Relaxed structures from a DFT study of a neutral Te atom on P's site in clean GaP(110)

They can include metastable forms and reference structures, such as a clean host or a free molecule. Learned potentials proposed many of the starting structures, and made any amorphous part.

A slab (Ga54H12P53Te, net moment 1 μB), relaxed in r2SCAN+rVV10 with the first 24 atoms held:
120
Lattice="11.5332 0 0 0 10.8736 0 0 0 30" pbc="T T F"
H 1.922 3.625 6
H 5.767 3.625 6
H 9.611 3.625 6
H 1.922 9.062 6
H 5.767 9.062 6
H 9.611 9.062 6
H 0 0.534 6.114
H 3.844 0.534 6.114
H 7.689 0.534 6.114
H 0 5.97 6.114
H 3.844 5.97 6.114
H 7.689 5.97 6.114
P 0 1.359 7.282
P 3.844 1.359 7.282
P 7.689 1.359 7.282
Ga 1.922 2.718 7.282
Ga 5.767 2.718 7.282
Ga 9.611 2.718 7.282
P 0 6.796 7.282
P 3.844 6.796 7.282
P 7.689 6.796 7.282
Ga 1.922 8.155 7.282
Ga 5.767 8.155 7.282
Ga 9.611 8.155 7.282
P 1.922 4.008 9.223
P 5.767 4.008 9.222
P 9.611 4.008 9.223
Ga 0 5.367 9.167
Ga 3.844 5.367 9.168
Ga 7.689 5.367 9.167
P 1.922 9.445 9.223
P 5.767 9.445 9.223
P 9.611 9.445 9.222
Ga 0 10.804 9.168
Ga 3.844 10.804 9.168
Ga 7.689 10.804 9.168
P 0 1.287 11.102
P 3.845 1.286 11.104
P 7.689 1.286 11.103
Ga 1.923 2.646 11.132
Ga 5.767 2.646 11.131
Ga 9.611 2.646 11.133
P 0 6.723 11.101
P 3.844 6.723 11.103
P 7.689 6.723 11.101
Ga 1.922 8.082 11.131
Ga 5.766 8.083 11.133
Ga 9.611 8.083 11.131
P 1.923 4.008 13.046
P 5.766 4.007 13.044
P 9.61 4.006 13.047
Ga 0 5.365 13.031
Ga 3.845 5.366 13.033
Ga 7.688 5.366 13.031
P 1.922 9.444 13.045
P 5.766 9.443 13.047
P 9.611 9.444 13.045
Ga 0 10.802 13.032
Ga 3.845 10.802 13.034
Ga 7.689 10.803 13.033
P 0.001 1.287 14.96
P 3.845 1.287 14.963
P 7.687 1.285 14.962
Ga 1.923 2.645 14.962
Ga 5.767 2.649 14.963
Ga 9.609 2.643 14.963
P 0 6.723 14.958
P 3.844 6.722 14.963
P 7.688 6.723 14.958
Ga 1.923 8.082 14.961
Ga 5.766 8.082 14.964
Ga 9.61 8.082 14.961
P 1.924 4.011 16.878
P 5.766 4.003 16.881
P 9.609 4.007 16.877
Ga 3.852 5.368 16.896
Ga 7.685 5.367 16.888
Ga 11.529 5.365 16.886
P 1.922 9.445 16.878
P 5.767 9.447 16.882
P 9.611 9.451 16.873
Ga 0 10.806 16.89
Ga 3.844 10.806 16.895
Ga 7.689 10.811 16.899
P 3.849 1.293 18.829
P 7.688 1.281 18.832
P 11.527 1.277 18.827
Ga 1.913 2.641 18.781
Ga 5.781 2.658 18.814
Ga 9.605 2.651 18.793
P 3.848 6.708 18.836
P 7.697 6.715 18.817
P 11.524 6.71 18.816
Ga 1.917 8.064 18.775
Ga 5.775 8.076 18.786
Ga 9.61 8.091 18.783
P 1.926 4.049 20.698
P 5.78 3.993 20.736
P 9.603 4.015 20.732
P 1.906 9.439 20.709
P 5.795 9.455 20.726
P 9.59 9.465 20.715
Ga 3.85 10.748 20.714
Ga 7.682 0.009 20.842
Ga 3.891 5.379 20.823
Ga 7.67 5.383 20.789
Ga 11.515 5.39 20.797
Ga 11.52 10.808 20.794
Ga 1.727 2.365 22.243
Ga 1.925 7.693 22.238
Ga 9.606 7.714 22.232
Ga 9.583 2.259 22.26
Ga 5.774 7.702 22.252
Ga 6.032 2.778 22.758
P 11.529 6.577 22.849
P 7.712 1.135 22.901
P 11.484 1.109 22.871
P 3.848 6.579 22.869
P 7.695 6.569 22.851
Te 3.863 1.156 23.05

A slab (Ga54H12P53Te, net moment 1 μB), relaxed in r2SCAN+rVV10 with the first 24 atoms held:
120
Lattice="11.5332 0 0 0 10.8736 0 0 0 30" pbc="T T F"
H 1.922 3.625 6
H 5.767 3.625 6
H 9.611 3.625 6
H 1.922 9.062 6
H 5.767 9.062 6
H 9.611 9.062 6
H 0 0.534 6.114
H 3.844 0.534 6.114
H 7.689 0.534 6.114
H 0 5.97 6.114
H 3.844 5.97 6.114
H 7.689 5.97 6.114
P 0 1.359 7.282
P 3.844 1.359 7.282
P 7.689 1.359 7.282
Ga 1.922 2.718 7.282
Ga 5.767 2.718 7.282
Ga 9.611 2.718 7.282
P 0 6.796 7.282
P 3.844 6.796 7.282
P 7.689 6.796 7.282
Ga 1.922 8.155 7.282
Ga 5.767 8.155 7.282
Ga 9.611 8.155 7.282
P 1.922 4.008 9.223
P 5.767 4.009 9.22
P 9.611 4.008 9.223
Ga 0 5.367 9.168
Ga 3.844 5.368 9.169
Ga 7.689 5.367 9.169
P 1.922 9.445 9.222
P 5.767 9.445 9.223
P 9.611 9.445 9.222
Ga 0 10.804 9.168
Ga 3.844 10.803 9.168
Ga 7.689 10.803 9.168
P 0 1.287 11.103
P 3.845 1.286 11.103
P 7.689 1.286 11.103
Ga 1.923 2.646 11.134
Ga 5.767 2.645 11.126
Ga 9.61 2.646 11.134
P 0 6.722 11.103
P 3.844 6.724 11.104
P 7.689 6.724 11.104
Ga 1.921 8.083 11.131
Ga 5.767 8.084 11.134
Ga 9.612 8.083 11.131
P 1.924 4.006 13.049
P 5.767 4.009 13.036
P 9.609 4.006 13.049
Ga 0 5.362 13.032
Ga 3.844 5.368 13.035
Ga 7.689 5.368 13.035
P 1.921 9.444 13.044
P 5.767 9.443 13.049
P 9.612 9.444 13.044
Ga 0 10.805 13.033
Ga 3.844 10.802 13.034
Ga 7.689 10.802 13.034
Ga 5.767 2.645 14.946
P 0 1.293 14.959
P 3.844 1.284 14.965
P 7.689 1.284 14.965
Ga 1.925 2.647 14.967
Ga 9.609 2.647 14.967
P 0 6.717 14.959
P 3.844 6.725 14.966
P 7.689 6.725 14.966
Ga 1.917 8.08 14.957
Ga 5.767 8.084 14.968
Ga 9.616 8.08 14.957
P 1.921 4.012 16.884
P 5.767 4.017 16.856
P 9.612 4.012 16.884
Ga 0 5.371 16.898
Ga 3.837 5.37 16.899
Ga 7.696 5.37 16.899
P 1.906 9.444 16.868
P 5.767 9.449 16.883
P 9.627 9.444 16.868
Ga 0 10.826 16.897
Ga 3.829 10.793 16.894
Ga 7.704 10.793 16.894
Ga 5.767 2.535 18.659
P 0 1.297 18.835
P 3.819 1.259 18.831
P 7.714 1.259 18.831
Ga 1.921 2.667 18.807
Ga 9.612 2.667 18.807
P 0 6.691 18.842
P 3.836 6.736 18.823
P 7.697 6.736 18.823
Ga 1.9 8.089 18.781
Ga 5.767 8.102 18.806
Ga 9.633 8.089 18.781
P 1.921 9.479 20.689
P 5.767 9.489 20.721
P 9.612 9.479 20.689
P 1.91 4.005 20.774
P 9.623 4.005 20.774
Ga 0 5.378 20.85
Ga 3.699 5.518 20.848
Ga 7.834 5.518 20.848
Ga 0 10.835 20.81
Te 5.767 3.905 20.902
Ga 3.847 10.85 20.851
Ga 7.686 10.85 20.851
Ga 1.941 2.237 22.321
Ga 9.592 2.237 22.321
Ga 1.898 7.788 22.263
Ga 5.767 7.763 22.261
Ga 9.635 7.788 22.263
P 3.764 1.001 22.948
P 7.769 1.001 22.948
P 0 1.121 22.87
P 0 6.618 22.877
P 3.821 6.662 22.901
P 7.712 6.662 22.901
Ga 5.766 2.254 23.106

A slab (Ga54H12P53Te, net moment 1 μB), relaxed in r2SCAN+rVV10 with the first 24 atoms held:
120
Lattice="11.5332 0 0 0 10.8736 0 0 0 30" pbc="T T F"
H 1.922 3.625 6
H 5.767 3.625 6
H 9.611 3.625 6
H 1.922 9.062 6
H 5.767 9.062 6
H 9.611 9.062 6
H 0 0.534 6.114
H 3.844 0.534 6.114
H 7.689 0.534 6.114
H 0 5.97 6.114
H 3.844 5.97 6.114
H 7.689 5.97 6.114
P 0 1.359 7.282
P 3.844 1.359 7.282
P 7.689 1.359 7.282
Ga 1.922 2.718 7.282
Ga 5.767 2.718 7.282
Ga 9.611 2.718 7.282
P 0 6.796 7.282
P 3.844 6.796 7.282
P 7.689 6.796 7.282
Ga 1.922 8.155 7.282
Ga 5.767 8.155 7.282
Ga 9.611 8.155 7.282
P 1.922 4.01 9.222
P 5.767 4.01 9.222
P 9.611 4.007 9.223
Ga -0.001 5.368 9.168
Ga 3.844 5.369 9.17
Ga 7.69 5.368 9.168
P 1.922 9.443 9.223
P 5.767 9.443 9.223
P 9.611 9.444 9.223
Ga 0.001 10.803 9.168
Ga 3.844 10.801 9.161
Ga 7.688 10.803 9.168
P 0.002 1.286 11.102
P 3.844 1.29 11.087
P 7.687 1.286 11.102
Ga 1.921 2.648 11.131
Ga 5.768 2.648 11.131
Ga 9.611 2.642 11.131
P 3.844 6.722 11.107
P 7.69 6.722 11.104
P 11.532 6.722 11.104
Ga 1.921 8.081 11.134
Ga 5.768 8.081 11.134
Ga 9.611 8.084 11.135
P 1.921 4.005 13.049
P 5.768 4.005 13.049
P 9.611 3.997 13.046
Ga 3.845 5.363 13.039
Ga 7.695 5.361 13.032
Ga 11.527 5.361 13.033
P 1.921 9.443 13.049
P 5.768 9.443 13.049
P 9.611 9.452 13.044
Ga 0.001 10.806 13.035
Ga 3.845 10.801 13.004
Ga 7.688 10.806 13.035
P 3.845 1.298 14.923
P 7.695 1.286 14.969
P 11.528 1.286 14.969
Ga 1.907 2.647 14.968
Ga 5.782 2.647 14.968
Ga 9.611 2.657 14.977
P 3.844 6.72 14.967
P 7.708 6.723 14.953
P 11.515 6.723 14.954
Ga 1.907 8.06 14.955
Ga 5.782 8.06 14.954
Ga 9.611 8.102 14.964
Ga 3.845 10.66 16.7
P 1.905 4.046 16.861
P 5.784 4.047 16.861
P 9.612 4.013 16.896
Ga 3.844 5.388 16.917
Ga 7.71 5.404 16.906
Ga 11.513 5.405 16.907
P 1.891 9.406 16.88
P 5.798 9.406 16.879
P 9.611 9.445 16.894
Ga 7.695 10.812 16.903
Ga 11.528 10.813 16.904
Ga 9.611 2.638 18.815
Ga 1.716 2.79 18.816
Ga 5.972 2.79 18.815
Ga 1.93 8.069 18.832
Ga 5.76 8.068 18.831
Ga 9.611 8.084 18.822
Te 3.844 1.237 18.892
P 7.717 1.25 18.861
P 11.505 1.25 18.862
P 3.845 6.704 18.86
P 7.691 6.714 18.864
P 11.531 6.715 18.866
P 9.612 4.006 20.737
P 1.903 4.033 20.779
P 5.786 4.032 20.778
P 1.891 9.399 20.796
P 5.797 9.399 20.793
P 9.611 9.444 20.751
Ga 3.844 5.388 20.85
Ga 7.712 5.405 20.874
Ga 11.511 5.407 20.877
Ga 7.694 10.827 20.884
Ga 11.528 10.828 20.886
Ga 3.844 10.629 21.186
Ga 1.904 2.228 22.248
Ga 5.784 2.225 22.245
Ga 9.611 2.251 22.252
Ga 1.895 7.612 22.282
Ga 5.793 7.613 22.281
Ga 9.611 7.683 22.266
P 7.699 1.143 22.918
P 11.523 1.143 22.92
P 3.845 6.539 22.91
P 7.721 6.546 22.939
P 11.501 6.547 22.942
P 3.844 1.208 23.004

A slab (Ga54H12P53Te, net moment 1 μB), relaxed in r2SCAN+rVV10 with the first 24 atoms held:
120
Lattice="11.5332 0 0 0 10.8736 0 0 0 30" pbc="T T F"
H 1.922 3.625 6
H 5.767 3.625 6
H 9.611 3.625 6
H 1.922 9.062 6
H 5.767 9.062 6
H 9.611 9.062 6
H 0 0.534 6.114
H 3.844 0.534 6.114
H 7.689 0.534 6.114
H 0 5.97 6.114
H 3.844 5.97 6.114
H 7.689 5.97 6.114
P 0 1.359 7.282
P 3.844 1.359 7.282
P 7.689 1.359 7.282
Ga 1.922 2.718 7.282
Ga 5.767 2.718 7.282
Ga 9.611 2.718 7.282
P 0 6.796 7.282
P 3.844 6.796 7.282
P 7.689 6.796 7.282
Ga 1.922 8.155 7.282
Ga 5.767 8.155 7.282
Ga 9.611 8.155 7.282
P 1.923 4.008 9.222
P 5.767 4.014 9.212
P 9.61 4.008 9.222
Ga 0 5.365 9.167
Ga 3.842 5.37 9.17
Ga 7.691 5.37 9.17
P 1.921 9.443 9.224
P 5.767 9.443 9.226
P 9.612 9.443 9.224
Ga 0 10.805 9.17
Ga 3.844 10.803 9.168
Ga 7.69 10.803 9.168
P 0 1.295 11.101
P 3.843 1.285 11.105
P 7.69 1.285 11.105
Ga 1.923 2.649 11.133
Ga 5.767 2.645 11.106
Ga 9.61 2.649 11.133
P 0 6.714 11.104
P 3.843 6.723 11.108
P 7.69 6.723 11.108
Ga 1.916 8.079 11.132
Ga 5.767 8.081 11.138
Ga 9.618 8.079 11.132
P 5.767 4.016 13.013
Ga 0 5.375 13.048
Ga 3.83 5.366 13.042
Ga 7.703 5.366 13.042
P 1.903 9.444 13.039
P 9.63 9.444 13.039
Ga 0 10.825 13.037
Ga 3.829 10.782 13.025
Ga 7.704 10.782 13.025
P 1.917 4.006 13.052
P 9.616 4.006 13.052
P 5.767 9.44 13.053
Ga 5.767 2.495 14.776
P 3.826 6.76 14.949
P 7.707 6.76 14.949
P 3.812 1.246 14.964
P 7.722 1.246 14.964
P 0 1.287 14.981
Ga 1.917 2.654 14.973
Ga 9.616 2.654 14.973
P 0 6.725 14.981
Ga 1.9 8.115 14.973
Ga 5.767 8.1 14.988
Ga 9.633 8.115 14.973
P 1.893 3.994 16.906
Te 5.767 3.992 16.93
P 9.64 3.994 16.906
Ga 0 5.38 16.931
Ga 3.635 5.535 16.931
Ga 7.899 5.534 16.931
P 1.915 9.447 16.908
P 5.767 9.444 16.907
P 9.618 9.447 16.908
Ga 0 10.819 16.934
Ga 3.844 10.796 16.935
Ga 7.689 10.796 16.935
Ga 1.917 2.638 18.847
Ga 9.616 2.638 18.847
Ga 5.767 8.089 18.836
P 3.804 1.219 18.898
P 7.729 1.219 18.898
P 0 1.267 18.876
P 0 6.705 18.87
P 3.828 6.742 18.904
P 7.706 6.742 18.904
Ga 1.9 8.101 18.853
Ga 9.633 8.101 18.853
Ga 5.767 2.448 19.111
P 1.921 4.004 20.76
P 5.767 4.01 20.838
P 9.613 4.004 20.76
P 1.9 9.436 20.787
P 5.767 9.442 20.767
P 9.633 9.436 20.787
Ga 0 5.378 20.866
Ga 3.833 5.377 20.883
Ga 7.7 5.377 20.883
Ga 0 10.831 20.889
Ga 3.826 10.788 20.91
Ga 7.707 10.788 20.91
Ga 1.922 2.241 22.275
Ga 5.767 2.213 22.315
Ga 9.611 2.241 22.276
Ga 1.908 7.658 22.279
Ga 5.767 7.659 22.256
Ga 9.625 7.658 22.279
P 0 1.146 22.925
P 3.83 1.125 22.933
P 7.704 1.125 22.933
P 0 6.535 22.923
P 3.839 6.568 22.917
P 7.694 6.568 22.917

A slab (Ga54H12P53Te, net moment 1 μB), relaxed in r2SCAN+rVV10 with the first 24 atoms held:
120
Lattice="11.5332 0 0 0 10.8736 0 0 0 30" pbc="T T F"
H 1.922 3.625 6
H 5.767 3.625 6
H 9.611 3.625 6
H 1.922 9.062 6
H 5.767 9.062 6
H 9.611 9.062 6
H 0 0.534 6.114
H 3.844 0.534 6.114
H 7.689 0.534 6.114
H 0 5.97 6.114
H 3.844 5.97 6.114
H 7.689 5.97 6.114
P 0 1.359 7.282
P 3.844 1.359 7.282
P 7.689 1.359 7.282
Ga 1.922 2.718 7.282
Ga 5.767 2.718 7.282
Ga 9.611 2.718 7.282
P 0 6.796 7.282
P 3.844 6.796 7.282
P 7.689 6.796 7.282
Ga 1.922 8.155 7.282
Ga 5.767 8.155 7.282
Ga 9.611 8.155 7.282
P 1.916 4.007 9.227
P 5.767 4.024 9.204
P 9.617 4.007 9.227
Ga 0 5.379 9.179
Ga 3.826 5.371 9.175
Ga 7.707 5.371 9.175
P 1.905 9.445 9.217
P 5.767 9.442 9.226
P 9.628 9.445 9.217
Ga 0 10.821 9.174
Ga 3.83 10.785 9.159
Ga 7.704 10.785 9.159
Ga 5.767 2.495 10.954
P 3.811 1.246 11.105
P 7.723 1.246 11.105
P 0 1.287 11.122
Ga 1.916 2.655 11.143
Ga 9.617 2.655 11.143
P 0 6.723 11.122
P 3.826 6.761 11.091
P 7.708 6.761 11.091
Ga 1.899 8.115 11.145
Ga 9.634 8.115 11.145
Ga 5.767 8.102 11.157
P 1.892 3.987 13.078
Te 5.767 3.996 13.099
P 9.641 3.987 13.078
Ga 0 5.376 13.074
Ga 3.629 5.532 13.071
Ga 7.904 5.532 13.071
P 1.915 9.443 13.079
P 5.767 9.438 13.076
P 9.619 9.443 13.079
Ga 0 10.816 13.074
Ga 3.844 10.79 13.075
Ga 7.69 10.79 13.075
P 3.808 1.235 15.026
P 7.725 1.236 15.026
P 0 1.281 15.006
Ga 1.916 2.645 15.031
Ga 9.617 2.645 15.031
P 0 6.718 15.004
P 3.825 6.754 15.036
P 7.708 6.754 15.036
Ga 1.899 8.107 15.031
Ga 5.767 8.092 15.013
Ga 9.634 8.107 15.031
Ga 5.767 2.463 15.265
P 1.917 3.998 16.932
P 9.616 3.998 16.932
P 1.901 9.434 16.95
P 5.767 9.431 16.931
P 9.632 9.434 16.95
P 5.767 4.009 16.987
Ga 0 5.368 16.957
Ga 3.829 5.359 16.966
Ga 7.704 5.359 16.966
Ga 0 10.816 16.971
Ga 3.828 10.77 16.986
Ga 7.705 10.77 16.986
P 0 1.269 18.895
P 3.843 1.257 18.893
P 7.691 1.257 18.893
Ga 1.923 2.625 18.862
Ga 5.767 2.618 18.903
Ga 9.61 2.625 18.862
P 0 6.682 18.893
P 3.842 6.692 18.89
P 7.691 6.692 18.89
Ga 1.914 8.049 18.865
Ga 9.619 8.05 18.865
Ga 5.767 8.051 18.853
P 1.925 3.995 20.776
P 5.767 4 20.804
P 9.608 3.995 20.776
P 1.919 9.433 20.771
P 5.767 9.432 20.762
P 9.615 9.433 20.77
Ga 0 5.359 20.892
Ga 3.842 5.369 20.894
Ga 7.692 5.369 20.894
Ga 0 10.806 20.886
Ga 3.842 10.798 20.887
Ga 7.691 10.798 20.887
Ga 1.923 2.219 22.274
Ga 5.767 2.216 22.292
Ga 9.61 2.219 22.275
Ga 1.92 7.665 22.277
Ga 5.767 7.668 22.274
Ga 9.613 7.665 22.277
P 0 1.12 22.925
P 3.843 1.111 22.925
P 7.691 1.111 22.926
P 0 6.559 22.922
P 3.845 6.568 22.924
P 7.689 6.568 22.924
